triclinic GeSi3C3Sn (space group #1), neutral carbon vacancy (site 1 of 6), 32-atom simulation cell; DFT-PBEsol; mean density of states in a window of roughly ±0.4 eV centred on EF: 0.179 states/eV per atom
La2Te5 (space group Cmcm), neutral Te vacancy (site 2 of 5), 28-atom cell; optB88-vdW; mean density of states in a window of roughly ±0.4 eV centred on EF: 0.302 states/eV per atom
tetragonal LaMn2BSi2 (space group #123), neutral antisite silicon on the boron sublattice, 24-atom simulation cell; DFT-HSE06 (remark: doubtful: the cells may be in different spin or electronic states, so their differences needn't come from the stated change); mean density of states in a window of roughly ±0.4 eV centred on EF: 0.204 states/eV per atom; spin polarisation near the Fermi level: 43.78 %; total spin moment per cell: 6.963 Bohr magnetons; largest atomic spin magnetic moment: 1.550 Bohr magnetons
Mg9In4 (space group I4/m), neutral Mg-on-In antisite, 39-atom cell; DFT-HSE06; mean density of states in a window of roughly ±0.4 eV centred on EF: 0.342 states/eV per atom
orthorhombic PbCdSn2TeSe3 (space group #47); DFT-r2SCAN; mean density of states in a window of roughly ±0.4 eV centred on EF: 0.085 states/eV per atom; ΔH_mix relative to PbCdSn2Se4 (Pmmm) and PbCdSn2Te4 (Pmmm): 12.49 meV per atom
orthorhombic CaAu2Zn5 (space group #71); DFT-HSE06; mean density of states in a window of roughly ±0.4 eV centred on EF: 0.339 states/eV per atom
cubic Ce3AlC (space group #221); MS0; mean density of states in a window of roughly ±0.4 eV centred on EF: 1.135 states/eV per atom; spin polarisation near the Fermi level: 44.25 %; largest atomic spin magnetic moment: 0.688 Bohr magnetons
orthorhombic TaRhCu2Ni2 (space group #44); DFT-HSE06; mean density of states in a window of roughly ±0.4 eV centred on EF: 0.464 states/eV per atom; arithmetic mean of the Voigt and Reuss shear moduli: 90.09 GPa; Young's modulus (Voigt–Reuss–Hill average): 238.2 GPa; ω_max(Γ) of the simulation cell: 414.5 1/cm; ΔH_mix relative to TaRhNi4 (F-43m) and TaRhCu4 (F-43m): 19.54 meV per atom; ν (Hill average): 0.322
cubic Y4PdGa12 (space group #229), scandium atom occupying an yttrium lattice site, x_Sc = 12.5%; TM (remark: doubtful); mean density of states in a window of roughly ±0.4 eV centred on EF: 0.258 states/eV per atom
cubic LaYGaAl (space group #216), germanium atom occupying an aluminum lattice site, site fraction 1/16; DFT (LDA); mean density of states in a window of roughly ±0.4 eV centred on EF: 0.512 states/eV per atom
rhombohedral Ti15PtC10 (space group #160); DFT-HSE06; mean density of states in a window of roughly ±0.4 eV centred on EF: 0.384 states/eV per atom
W2IrRh5 (space group Amm2); DFT-r2SCAN; mean density of states in a window of roughly ±0.4 eV centred on EF: 0.664 states/eV per atom; arithmetic mean of the Voigt and Reuss shear moduli: 157.0 GPa; Young's modulus (Voigt–Reuss–Hill average): 405.4 GPa; ν (Hill average): 0.291; aggregate compressional wave velocity VP: 5.808 km s⁻¹; polycrystalline shear wave velocity: 3.151 km s⁻¹